Simulation summary

Q: What does PBEsol give for Cs<sub>2</sub>TlInCl<sub>4</sub> (No. 10)?
A: The volume is 35.9 Å³/atom.

Q: What does HISS give for delta-Sb<sub>2</sub>Te (+1.6% uniaxial deformation along [1-100]) (remark: doubtful)?
A: The calculated band gap is 0.23 eV.

Task: estimate the rMS-RPBEl result for VInO<sub>2</sub> (No. 166).
Answer: spin polarisation near the Fermi level 80.86 % and largest spin moment on one atom 1.691 μB

Task: estimate the r2SCAN result for NaLaSSe (No. 160) (remark: without LO-TO splitting).
Answer: highest zone-center phonon 223 cm-1

Task: estimate the HSE06 result for BaMnAs (No. 129) (remark: doubtful: it relaxed to a cell whose proportions differ from the given one's by over 8%).
Answer: bulk modulus 25 GPa

Task: estimate the PET-OMAD-S (machine-learned potential) result for Zr<sub>2</sub>HfIn<sub>3</sub> (No. 123).
Answer: lowest optical phonon at the zone centre (negative if imaginary) 66.90 cm⁻¹

Q: What does optB86b-vdW give for fluorite-type PtSn<sub>2</sub> ((111) biaxial strain, ε = +2%)?
A: The density of states within about 0.2 eV of the Fermi level is 0.387 states/eV per atom, the mean Fermi velocity is 8.463 10⁵ m/s, the energy relative to the unstrained cell is 6.955 meV/atom and the mean in-plane stress, positive in tension is 2.292 GPa.

Task: estimate the HSE06 result for Cu<sub>3</sub>Zn<sub>2</sub>Sb (No. 164).
Answer: volume 15.3 Å³/atom